DFT results

At the HSEsol+SOC level, a (010) slab of orthorhombic AgPt (space group Pmmn, No. 59) (thickness t = 9.4 Å) (remark: doubtful: the cells may differ in a second way, such as a distortion that only some of them made, so their differences needn't come from the stated change) shows a work function Φ of 5.12 eV.

According to DFT (LDA), PtPd3Se8 (space group C2/m) (remark: doubtful: it includes the strain energy of another functional's geometry) has a ΔE_f of -0.36 eV/atom.

According to PET-OMat-S (machine-learned potential), tetragonal CdHg₄S₂Se₃ (space group I4̄m2, No. 119) has a polycrystalline shear modulus in the Voigt-Reuss-Hill approximation of 15.20 GPa, a Hill-averaged Young's modulus of 40.91 GPa, a C11 of 70.65 GPa, a C12 of 23.56 GPa, a C13 of 38.95 GPa and a C33 of 54.70 GPa.

According to DFT-HSE06, a (0001) slab of trigonal Au₂Pt₇ (space group P3̄1m, No. 162) (thickness t = 13.7 Å) (remark: doubtful: it includes the strain energy of another functional's geometry) has a surface energy per unit area of 1.49 J/m².

At the DFT-r2SCAN level, Ba2SbH (space group P4/nmm) shows a cell volume per atom of 32.3 Å^3/atom.

According to DFT (LDA), monoclinic GaIn₃Te₁₀ (space group Cm, No. 8) has a theoretical band gap of 0.76 eV.

Experimentally, BN (hexagonal, P63/mmc) has a band gap of 5.9 eV (monolayer, 298 K, approximate value). According to DFT-HSE06, a 2D slab of h-BN (space group P6₃/mmc, No. 194) (3L) has a theoretical band gap of 5.68 eV.

According to PBEsol+DMFT, a neutral Pt-on-Al antisite (11-fold site) in Co2PtCu4Al3 (space group P3m1) (30-atom cell) has a largest long-lived d-shell local moment in the paramagnetic state of 1.034 μB and a largest unscreened (instantaneous) d-shell local moment of 1.635 μB.